DFT results

Sn2BaO3 in C2/c by AM05 -> mean atomic volume 20.9 Å3/atom
Sr5CaAg4Hg2 in C2/m by SOGGA -> D(E) averaged from about 0.4 eV below to about 0.4 eV above EF 0.734 states/eV per atom